First-principles data

Crystal; Symmetry; Method; Result
As1 F4 Tl1; C2; r²SCAN; "4p orbital population per As atom (occupied states) 1.4; occupied As 4p band center relative to the valence band maximum -4.13 eV; 2p orbital population per F atom (occupied states) 5.6; occupied F 2p band center relative to the valence band maximum -3.38 eV"
Au3 Mg1 Pd2; P-1; r²SCAN; "4d orbital population per Pd atom (occupied states) 9.5; occupied Pd 4d band center relative to the Fermi level -2.39 eV; 5d orbital population per Au atom (occupied states) 9.8; occupied Au 5d band center relative to the Fermi level -4.48 eV"
Ba2Ca5; R-3m; r²SCAN; "5p orbital population per Ba atom (occupied states) 6.0; occupied Ba 5p band center relative to the Fermi level -14.37 eV"
Co1 Sn1 Y4; C2/c; r²SCAN; "5p orbital population per Sn atom (occupied states) 3.2; occupied Sn 5p band center relative to the Fermi level -2.13 eV"
As1 Ba1 Ga1 Rh2; I4mm; r²SCAN; "5p orbital population per Ba atom (occupied states) 6.0; occupied Ba 5p band center relative to the Fermi level -13.86 eV; 4d orbital population per Rh atom (occupied states) 8.4; occupied Rh 4d band center relative to the Fermi level -2.80 eV; 4s orbital population per Ga atom (occupied states) 1.4; occupied Ga 4s band center relative to the Fermi level -6.44 eV"
C2 O6 Rb1 Sc1; C2/c; r²SCAN; "2p orbital population per O atom (occupied states) 4.8; occupied O 2p band center relative to the valence band maximum -3.10 eV"
C26H34Cl4NOPPd; P1; r2SCAN+rVV10; "3p orbital population per Cl atom (occupied states) 5.3; occupied Cl 3p band center relative to the valence band maximum -1.98 eV"
C16H16N2O4S; P21; r2SCAN+rVV10; "2p orbital population per C atom (occupied states) 2.9; occupied C 2p band center relative to the valence band maximum -4.11 eV; 1s orbital population per H atom (occupied states) 0.7; occupied H 1s band center relative to the valence band maximum -4.87 eV; 2p orbital population per O atom (occupied states) 4.6; occupied O 2p band center relative to the valence band maximum -3.22 eV"
Ca1 Cu3 S3; R-3; r²SCAN; "3d orbital population per Cu atom (occupied states) 9.7; occupied Cu 3d band center relative to the Fermi level -2.22 eV; 3p orbital population per S atom (occupied states) 5.1; occupied S 3p band center relative to the Fermi level -3.73 eV"
La5 Si2 Te1; I4/mcm; r²SCAN; "5d orbital population per La atom (occupied states) 2.3; occupied La 5d band center relative to the Fermi level -1.62 eV; 4f orbital population per La atom (occupied states) 0.1; occupied La 4f band center relative to the Fermi level -1.39 eV; 3p orbital population per Si atom (occupied states) 2.8; occupied Si 3p band center relative to the Fermi level -2.05 eV"
Ge2 Mn2 Y1; I4/mmm; r²SCAN; "4d orbital population per Y atom (occupied states) 2.1; occupied Y 4d band center relative to the Fermi level -2.77 eV; 3d orbital population per Mn atom (occupied states) 5.6; occupied Mn 3d band center relative to the Fermi level -3.11 eV; 4s orbital population per Ge atom (occupied states) 1.4; occupied Ge 4s band center relative to the Fermi level -9.39 eV"
Ga1 Rh1 Zn1; C2/m; r²SCAN; "4d orbital population per Rh atom (occupied states) 8.6; occupied Rh 4d band center relative to the Fermi level -2.63 eV; 3d orbital population per Zn atom (occupied states) 10; occupied Zn 3d band center relative to the Fermi level -7.57 eV; 4s orbital population per Ga atom (occupied states) 1.1; occupied Ga 4s band center relative to the Fermi level -7.07 eV"
C9H11NOS; P-1; r2SCAN+rVV10; "2p orbital population per N atom (occupied states) 3.5; occupied N 2p band center relative to the valence band maximum -3.24 eV; 3p orbital population per S atom (occupied states) 3.7; occupied S 3p band center relative to the valence band maximum -3.74 eV"
Au1 Cu2 Mg3 Y3; P-62m; r²SCAN; "4d orbital population per Y atom (occupied states) 2.3; occupied Y 4d band center relative to the Fermi level -1.64 eV; 3d orbital population per Cu atom (occupied states) 9.7; occupied Cu 3d band center relative to the Fermi level -3.12 eV; 5d orbital population per Au atom (occupied states) 9.7; occupied Au 5d band center relative to the Fermi level -5.27 eV"
BaSrBiInO6; P42/nnm; r²SCAN; "5p orbital population per Ba atom (occupied states) 5.9; occupied Ba 5p band center relative to the valence band maximum -10.31 eV; 6s orbital population per Bi atom (occupied states) 1.0; occupied Bi 6s band center relative to the valence band maximum -8.48 eV; 6p orbital population per Bi atom (occupied states) 1.1; occupied Bi 6p band center relative to the valence band maximum -3.75 eV"
BaZnO2; Pna21; r²SCAN; "5p orbital population per Ba atom (occupied states) 5.8; occupied Ba 5p band center relative to the valence band maximum -11.09 eV; 3d orbital population per Zn atom (occupied states) 9.9; occupied Zn 3d band center relative to the valence band maximum -4.48 eV; 2p orbital population per O atom (occupied states) 5.4; occupied O 2p band center relative to the valence band maximum -1.69 eV"